Calculated properties

| Compound | Space group | Case | Functional | Remark | Result | experiment |
|---|---|---|---|---|---|---|
| diamond cubic Si | Fd3̄m, cubic | S substitutional, lowest-energy structure taken separately for each charge | HSE | - | transition level above valence band (+2/+1) 0.52 eV; pressure coefficient of the transition level's height above the valence band (+2/+1) -2 meV/GPa; pressure coefficient of the transition level's depth below the conduction band (+2/+1) -16 meV/GPa | Si (Fd-3m): defect level below the conduction band 0.59 eV (for S, double donor, S+ to S2+, substitutional) |
| Cu atom dissolved interstitially in amorphous Sc₂O₃ | - | most stable site in each amorphous cell, cell-averaged | DD-PBE0 on r2SCAN geometries | not checked against measurements; a learned potential made the glass | transition level above valence band (+2/+1) 2.60 eV; transition level above valence band (+1/-1) 4.53 eV | - |
| 4H-SiC | P6₃mc, hexagonal | Au dopant on a Si site, hexagonal Si site, spin moment 2 μB in charge state -1 and 1 μB in charge state -2 | DD-r2SCAN | - | transition level above valence band (-1/-2) 2.31 eV; transition level below conduction band (-1/-2) 1.19 eV | - |
| 2H-WSe2 | P63/mmc | interstitial Si | HSE | a lower state may be missing; this method missed its lab check | transition level above valence band (+2/0) 0.70 eV; transition level below conduction band (+2/0) 0.82 eV; transition level above valence band (0/-2) 0.85 eV; transition level below conduction band (0/-2) 0.66 eV | - |
| monoclinic HfO2 | P21/c | W on Hf's site, net spin 2 μB at charge 0 and 3 μB at charge -1 | HSE | - | transition level above valence band (0/-1) 4.92 eV; transition level below conduction band (0/-1) 0.80 eV | - |
| an extra Zn atom in organosilicate glass (SiCOH) with two methyl groups to three Si | - | mean over cells' lowest sites | PBEsol on r2SCAN geometries | not checked against measurements; the glass is a bond-switching model | transition level above valence band (+2/0) 1.83 eV | - |
| beta-Si₃N₄ | P6₃/m, hexagonal | C dopant on a N site, on N bonded to 3 Si at 1.73 Å on average, magnetization 1 μB per cell at charge 0 and 0 μB per cell at charge -1, not the lowest-energy form at charge -1 | HISS | this method missed its lab check | transition level above valence band (0/-1) 3.07 eV; transition level below conduction band (0/-1) 3.55 eV | - |
| extra Al in BPSG doped at 3 B and 2 P per 14 Si | - | most stable site in each amorphous cell, cell-averaged | PBEsol on r2SCAN geometries | not checked against measurements; the glass is a bond-switching model | transition level above valence band (+3/+1) 0.56 eV; transition level above valence band (+1/0) 3.43 eV | - |
| Pt-site vacancy in a freestanding monolayer of the 1T polytype of PtS₂ | - | - | r2SCAN+rVV10 with spin–orbit coupling | such values missed their lab check | transition level above valence band (+2/+1) -0.88 eV; transition level below conduction band (+2/+1) 2.89 eV; transition level relative to the vacuum level (+2/+1) -7.48 eV; transition level above valence band (+1/0) 0.27 eV; transition level below conduction band (+1/0) 1.75 eV; transition level relative to the vacuum level (+1/0) -6.33 eV | - |
| CuAu-ordered GaAlAs2 | P-4m2 | Sb on Al's site, an ordered alloy | G0W0@r2SCAN + r2SCAN relaxation energies | not converged with the cell's size; not checked against measurements | transition level above valence band (+2/+1) 0.94 eV; transition level above valence band (+1/0) 1.39 eV | - |
| alpha-GaN | - | interstitial Ar | G0W0@r2SCAN + r2SCAN relaxation energies | the carriers may be the host's own; a lower state may be missing; the host's gap may be too narrow; not converged with the cell's size; not checked against measurements | transition level above valence band (+1/0) 1.39 eV | - |
| Mo-substitutional Ta in freestanding ML 2H-MoTe₂ | - | - | r2SCAN+rVV10 | depends on the cell's size; such values missed their lab check | transition level above valence band (+1/0) -0.21 eV; transition level below conduction band (+1/0) 1.38 eV; transition level relative to the vacuum level (+1/0) -5.28 eV | - |
| corundum-type Ga₂O₃ | - | interstitial Co | HSE | a lower state may be missing; less sure for a partly filled d or f shell; the host's gap may be too narrow; this method missed its lab check | transition level above valence band (+3/+2) 2.07 eV; transition level below conduction band (+3/+2) 2.57 eV; transition level above valence band (+2/+1) 3.70 eV; transition level below conduction band (+2/+1) 0.94 eV | - |
| bixbyite Dy₂O₃ | - | Ga dopant on a Dy site, Wyckoff 8a site, 6-fold coordinated by O, mean neighbour distance 2.28 Å | DD-RSH-CAM | the host's gap may be too wide; 4f levels left out | transition level above valence band (0/-2) 6.00 eV; transition level below conduction band (0/-2) 0.74 eV | - |
| Mn on Hf's site in free-standing monolayer 1T-HfS2 | - | - | dielectric-dependent range-separated hybrid r2SCAN | such values missed their lab check | transition level above valence band (0/-1) 1.52 eV; transition level below conduction band (0/-1) 1.54 eV; transition level relative to the vacuum level (0/-1) -5.98 eV; transition level above valence band (-1/-2) 2.18 eV; transition level below conduction band (-1/-2) 0.88 eV; transition level relative to the vacuum level (-1/-2) -5.32 eV | - |
| rock-salt MgO | - | Pd dopant on a Mg site, lowest-energy structure taken separately for each charge | HSE | not checked against measurements | transition level above valence band (0/-1) 4.25 eV; pressure coefficient of the transition level's height above the valence band (0/-1) 31 meV/GPa; pressure coefficient of the transition level's depth below the conduction band (0/-1) 33 meV/GPa | - |
| Mo on S's site in free-standing monolayer MoS2 (2H) under 2% biaxial tension | - | - | r2SCAN+rVV10 with spin–orbit coupling | such values missed their lab check | transition level above valence band (+1/0) 0.12 eV; transition level below conduction band (+1/0) 1.17 eV; transition level relative to the vacuum level (+1/0) -5.89 eV; transition level above valence band (0/-1) 1.11 eV; transition level below conduction band (0/-1) 0.18 eV; transition level relative to the vacuum level (0/-1) -4.90 eV | - |
| ZrSiO4 | I41/amd | Sb on Zr's site | HSE | the host's gap may be too narrow; this method missed its lab check | transition level above valence band (+1/-1) 3.07 eV; transition level below conduction band (+1/-1) 3.38 eV | - |
| tetragonal GeSi₃ | P4̄m2, tetragonal | S dopant on a Ge site, ordered alloy | HSE | a less sure level; may be too deep; a charge may not be stable; this method missed its lab check | transition level above valence band (+1/0) 0.63 eV; transition level below conduction band (+1/0) 0.29 eV | - |
| hexagonal La₂O₃ | P3̄m1, trigonal | B dopant on an O site, at the 1a Wyckoff position with 6 La + 6 O neighbours, average distance 2.94 Å | HSE | r2SCAN misplaces the host's 4f levels; the host's gap may be too narrow | transition level above valence band (+3/+1) 3.55 eV; transition level below conduction band (+3/+1) 1.73 eV; transition level above valence band (+1/-1) 3.80 eV; transition level below conduction band (+1/-1) 1.47 eV; transition level above valence band (-1/-2) 4.21 eV; transition level below conduction band (-1/-2) 1.06 eV | - |
| oxygen interstitial (O_i) in amorphous Ga-Zn oxide with Ga:Zn = 1:1 | - | at a site where it rests at charge 0 as a peroxide ion, with O bonded to Zn at 2.10 Å, Ga at 2.25 Å, Ga at 2.27 Å, Zn at 2.34 Å, and O bonded to Zn at 1.98 Å, Zn at 2.06 Å, Zn at 2.06 Å | HSE | a learned potential made the glass; not checked against measurements, and a related check on crystals missed; one site in one model | transition level above valence band (0/-2) 1.46 eV | - |
| Cr_Mo-V_Se defect pair in a free-standing 2H-MoSe₂ monolayer | - | - | r2SCAN+rVV10 with spin–orbit coupling | such values missed their lab check | transition level above valence band (-1/-2) 2.02 eV; transition level below conduction band (-1/-2) -0.56 eV; transition level relative to the vacuum level (-1/-2) -3.46 eV | - |
| Zn atom dissolved interstitially in amorphous Si₄O₅N₂ | - | most stable site in each amorphous cell, cell-averaged | DD-PBE0 on r2SCAN geometries | not checked against measurements; a learned potential made the glass; charge or spin leaves the guest in some cells | transition level above valence band (+2/+1) 3.17 eV; transition level above valence band (+1/0) 3.35 eV | - |
| ZnInGaO4 | R3m | Mn on Ga's site | r2SCAN with HSE06 band edges | less sure for a partly filled d or f shell; the host's gap may be too narrow; this method missed its lab check | transition level above valence band (+1/0) 1.03 eV; transition level below conduction band (+1/0) 1.99 eV | - |